Simulation summary

Calculations on Rb2Np2O7 (Imma) with r2SCAN meta-GGA yield a me* along b of 2.6 mₑ, a conduction-band effective mass along a of 4.1 mₑ and a c-axis electron effective mass of 5.2 mₑ.
With r2SCAN+U, we obtain for monoclinic Cr3KO8 (C2/m) a me* along b of 2.5 mₑ, an electron mass 18° off the [10−1] direction of 7.6 mₑ and an effective electron mass at 21° to the ab-plane normal of 15 mₑ.
Calculations on orthorhombic Bi2CaO9P2 (Pnma) with r2SCAN meta-GGA yield a me* along b of 0.92 mₑ and a c-axis electron effective mass of 1.4 mₑ.
Calculations on monoclinic Ag2NaRb3Sb2 (Pm) with r2SCAN+rVV10 yield a me* along b of 0.18 mₑ, an electron mass 9° off the [10−1] direction of 0.60 mₑ and an electron mass 14° off the [101] direction of 0.88 mₑ.
Calculations on monoclinic LiGaCl4 (lithium tetrachlorogallate) (P21/c) with r2SCAN meta-GGA yield an effective mass of conduction electrons along a direction inclined 9° to the reciprocal lattice vector a* of 0.56 mₑ, an electron effective mass me* at 9° from c of 0.88 mₑ and a me* along b of 0.89 mₑ.
Calculations on monoclinic Al2Br8V (C2/m) with r2SCAN+U+rVV10 yield an electron mass 21° off the [101] direction of 6.2 mₑ and a me* along b of 23 mₑ.
With r2SCAN+U, we obtain for monoclinic FeIrO6Rb (C2) a conduction-band effective mass along a of 2.8 mₑ, a me* along b of 4.7 mₑ and an electron effective mass perpendicular to the ab plane of 11 mₑ.
Calculations on trigonal Cu2O4ScY (P-3m1) with r2SCAN meta-GGA yield a me* in the ab plane of 0.97 mₑ and a c-axis electron effective mass of 1.5 mₑ.
With r2SCAN meta-GGA, we obtain for monoclinic Ag2Ba2CaCuF14 (C2/c) a me* along b of 18 mₑ.
Calculations on triclinic Cu3O16W4Zn (P1) with r2SCAN meta-GGA yield an effective mass of conduction electrons along a direction inclined 11° to the reciprocal lattice vector a* of 9.7 mₑ and an electron mass 25° off the [01−1] direction of 27 mₑ.
With r2SCAN meta-GGA, we obtain for monoclinic Cm5Tc2O12 (C2/m) a me* along b of 18 mₑ and an effective mass of conduction electrons along a direction inclined 6° to the reciprocal lattice vector a* of 38 mₑ.
Calculations on Ge3S2Cl2 (C2/m) with r2SCAN+rVV10 yield a me* along b of 0.24 mₑ, a c-axis electron effective mass of 0.24 mₑ and a conduction-band effective mass along the bc-plane normal of 0.69 mₑ.
With r2SCAN+rVV10, we obtain for RbNdTe2 (R-3m) a me* in the ab plane of 0.42 mₑ and a c-axis electron effective mass of 0.72 mₑ.
Calculations on triclinic SeS2 (selenium disulfide) (P1) with r2SCAN+rVV10 yield an electron effective mass me* at 11° from c of 0.52 mₑ, a me* at 17° from b of 3.4 mₑ and an effective mass of conduction electrons along a direction inclined 13° to the reciprocal lattice vector a* of 8.9 mₑ.
Calculations on monoclinic AgO8S2Sc (C2/m) with r2SCAN meta-GGA yield a me* along b of 1.4 mₑ, an electron m* at 2° relative to the a axis of 5.6 mₑ and an effective electron mass at 2° to the ab-plane normal of 22 mₑ.
With r2SCAN+U, we obtain for triclinic Cr4O13Si4 (P-1) a conduction-band effective mass along a of 2.6 mₑ.